Calculated properties

monoclinic ordered Na$_{1.5}$Li$_{0.5}$ThTe$_{3}$ in #12
functional: r2SCAN+rVV10
splitting of the top two valence bands: 0.00 eV